DFT results

## Bi$_{4}$Se$_{3}$Te$_{3}$ (No. 5)
DFT-PBEsol results
mean distance d$_{avg}$ of the 6 nearest atoms from the Bi site: 3.112 Å

## lithium bismuthate (No. 14)
DFT-PBEsol results
mean distance d$_{avg}$ of the 6 nearest atoms from the Bi site: 2.132 Å

## Ta$_{2}$Nb$_{2}$AsBi$_{3}$ (No. 5)
DFT (LDA) results
mean distance d$_{avg}$ of the 6 nearest atoms from the Bi site: 2.812 Å

## Bi6Se2Te7 (C2/m)
r2SCAN+D3(BJ) results
mean distance d$_{avg}$ of the 6 nearest atoms from the Bi site: 3.123 Å

## Nb$_{4}$SbAsBi$_{2}$ (No. 7)
DFT-PBEsol results
mean distance d$_{avg}$ of the 6 nearest atoms from the Bi site: 2.830 Å

## YBiSc8Ga2N12 (C2/m)
DFT (r2SCAN) results
mean distance d$_{avg}$ of the 6 nearest atoms from the Bi site: 2.358 Å

## SbNb$_{2}$BiO$_{10}$ (No. 6)
DFT (r2SCAN) results
mean distance d$_{avg}$ of the 6 nearest atoms from the Bi site: 2.149 Å

## GaBiTe$_{4}$ (No. 10)
PBE+D3(BJ) results
mean distance d$_{avg}$ of the 6 nearest atoms from the Bi site: 3.172 Å

## Bi$_{2}$ScIn$_{3}$N$_{6}$ (No. 5)
DFT (r2SCAN) results
mean distance d$_{avg}$ of the 6 nearest atoms from the Bi site: 2.485 Å

## BaSrBi$_{4}$O$_{12}$ (No. 10)
DFT-PBE results
mean distance d$_{avg}$ of the 6 nearest atoms from the Bi site: 2.148 Å

## NbBiO$_{5}$ (No. 9)
DFT-PBE results
mean distance d$_{avg}$ of the 6 nearest atoms from the Bi site: 2.146 Å